First-principles data

1. CaCu5-type SrPt<sub>5</sub>, +2.4% (10-10) biaxial strain, out-of-plane dimension fixed: hybrid DFT (HSE06) calculated band gap 0.00 eV
2. Mn<sub>2</sub>GaBi<sub>3</sub> [P-4m2]: AM05 calculated band gap 0.00 eV
3. W3MoS5Se3 [P3m1]: GFN1-xTB (tight binding) (remark: doubtful: it relaxed to a cell whose proportions differ from the given one's by over 8%) lowest q = 0 optical phonon frequency ν<sub>opt</sub> (minus sign if imaginary) 14.98 cm^-1
4. TaW2Mo [Immm], at 4 GPa: hybrid DFT (HSE06) (remark: without LO-TO splitting) highest phonon wavenumber at q = 0 (without LO–TO splitting) 266 cm^-1